First-principles data

Compound & Symmetry & System & Functional & Remark & Result \\
\hline
ScF3(100) at its fivefold site & - & ligand transfer F* + SiCl3(CH3) → Cl* + SiFCl2(CH3), which hands Cl to a top Sc atom (originally bonded to 5 F), 1.62 nm² cell & RPBE//r2SCAN+rVV10 & not checked against measurements & energy of the most stable bound configuration located relative to reactants at infinite separation -0.20 eV; ΔE$_{r}$ from the lowest-energy bound state found to the separated products 0.07 eV \\
HfSiO4 & I41/amd & Si on Hf's site next to Si on Hf's site, charge +3, spin 3/2, about C1 symmetry, nucleus: Si with 4 O at 1.60 to 1.67 Å, part of the defect, 4.03 Å from the atom with the most spin & r2SCAN on HSE06 geometries & the isotropic part lacks core polarization & ²⁹Si isotropic hyperfine coupling constant 0.15 MHz; silicon-29 dipolar hyperfine coupling constant (A∥ − A$_{iso}$)/2 -0.16 MHz \\
Ru(chd) adsorbed on Ru(10-15) precovered with 11.8 O per nm² & - & 1.35 nm² cell, chd: 1,3-cyclohexadiene & rev-vdW-DF2 & the layer rearranges into a higher form than its reference, and a lower one may exist; the search may have missed a lower arrangement of the layer & shortest bond from adsorbate Ru to surface Ru 2.57 Å; maximum Ru–C bond distance in the adsorbate 2.28 Å; longest C–C bond in the adsorbed species 1.54 Å \\
hafnium & P6$_{3}$/mmc, #194 & Ni dissolved & RPBE on r2SCAN geometries & the same calculation in r2SCAN missed its lab check; this route is in doubt & activation energy for interstitial diffusion at equilibrium, referenced to the most stable site 1.08 eV \\
Nb(110) surface carrying 6.5 adsorbed nitrogen atoms per nm², with no termination before adsorption & - & reaction 1/2 N2(g) → N(surface), lateral cell area of 0.92 nm² & RPBE//r2SCAN+rVV10 & r2SCAN+rVV10 missed its lab check; a rebuilt layer, which a real surface needn't reach & ΔE$_{r}$ averaged over coverage from 0 to this value -2.14 eV; avg. reaction energy, initial coverage 4.3 nm⁻², final coverage as stated -2.02 eV \\
InGaZnO$_{4}$ (amorphous, clean surface) & - & etch step (*Br)(*O)2ZnBr → the surface without it + ZnBr2(g) (ZnBr2 leaving; once the site has reacted with 2 HBr), at the Zn that starts bonded to O at 1.92, O at 2.03, Br at 2.33 and Br at 2.63 Å, whose 1.92 Å bond breaks, whose 2.03 Å bond breaks, 1.16 nm² cell & r2SCAN+rVV10 & one patch of a glass that a learned potential made & slab HOMO energy vs. vacuum before the reaction step -6.99 eV; slab conduction band minimum (CBM) including surface states, relative to vacuum, before reaction -5.20 eV \\
subsurface nitrogen occupying an interstitial position in Mo(100) & - & most favorable subsurface site in the 2.15–4.3 Å depth range for the most weakly adsorbed atom at a coverage of 10.1 N atoms per nm² (8 per supercell), the rest left on the surface & rev-vdW-DF2 & this method missed its lab check on pure metals & E$_{rel}$ with respect to N_ads 2.41 eV \\
O vacancy near the a-Al$_{2}$O$_{3}$/monolayer-WSe$_{2}$ interface & - & 1.7 Å into the amorphous Al2O3 from interface 1, total charge 0, reaction: the O vacancy + H2 → 2 H on its cations & r2SCAN+rVV10 & one path at one site in one model; may include a change elsewhere in the stack; not checked against measurements & initial-state energy relative to the isolated neutral site and gas-phase H$_{2}$ 0.35 eV; transition-state energy, E$_{TS}$, with the bare neutral site and H$_{2}$ in the gas phase as the energy zero 1.29 eV; final-state energy on the reaction path, measured from the unreacted neutral site and isolated H$_{2}$ -0.52 eV \\